Simulation summary

[GGA-PBE] AgBiNb2O7 in I-4m2, at 2.5 GPa: atomic volume = 14.8 Å³ per atom
[rev-vdW-DF2] CdTiH3F3 in #47: density of electronic states g(E) within roughly 0.2 eV on either side of the Fermi level = 0.126 states/eV per atom, near-E_F spin polarization = 63.84 %, largest local spin magnetic moment μ_spin = 0.376 μ_B
[GGA-PBEsol] BaSrHfTiO6 in F-43m: formation energy = -3.36 eV/atom
[PET-OMAD-S (machine-learned potential)] Ni8GeSi3 in Pm, -1.2% uniaxial strain along [001]: atomic volume = 10.8 Å³ per atom